Calculated properties

[rev-vdW-DF2] single Mo adatom on Si(100)-(2×1), with one OH and one H on each dimer, and every OH on the same side of the row, reacted surface configurations included (remark: the same calculation in r2SCAN+rVV10 missed its lab check; may include a change of the surface itself; an atom lies within the surface; it reacts with the surface, and a lower structure may well be missing): adatom binding energy E_b, free-atom reference (positive = bound) = 4.33 eV
[HSE06+D3(BJ)//r2SCAN+rVV10] a single Nb adatom on bare AlN(10-10), unreacted with the surface (remark: the same calculation in r2SCAN+rVV10 missed its lab check): adatom binding energy E_b, free-atom reference (positive = bound) = 3.83 eV
[r2SCAN+rVV10] Re/β-Mo₂N(001) (single adatom, clean surface), non-reacted adsorption configuration (remark: this method missed its lab check; rests on an intact structure that is metastable against reacting with the surface; the slab's magnetism may be an artefact): adatom binding energy E_b, free-atom reference (positive = bound) = 5.12 eV
[RPBE] a single Sb adatom on Rh(111), unreacted with the surface (remark: the same calculation in r2SCAN+rVV10 missed its lab check): adatom binding energy E_b, free-atom reference (positive = bound) = 3.98 eV
[GGA-PBEsol] individual Mg adatom on a bare (1̄11)-oriented monoclinic HfO₂ substrate, non-reacted adsorption configuration (remark: the same calculation in r2SCAN+rVV10 missed its lab check; rests on an intact structure that is metastable against reacting with the surface): adatom binding energy E_b, free-atom reference (positive = bound) = 0.85 eV
[GGA-PBEsol] a single Ta adatom on β-Si3N4(10-10) with 4.5 NH2 and 4.5 NH per nm², unreacted with the surface (remark: the same calculation in r2SCAN+rVV10 missed its lab check): adatom binding energy E_b, free-atom reference (positive = bound) = 2.03 eV
[GGA-PBEsol] Mn_1 on monolayer MoSe₂, non-reacted adsorption configuration (remark: the same calculation in r2SCAN+rVV10 missed its lab check): adatom binding energy E_b, free-atom reference (positive = bound) = 1.10 eV
[r2SCAN+rVV10] individual Nb atom on an uncovered GaN(101̄0) substrate, non-reacted adsorption configuration (remark: this method missed its lab check; the intact adatom is only metastable): adatom binding energy E_b, free-atom reference (positive = bound) = 4.76 eV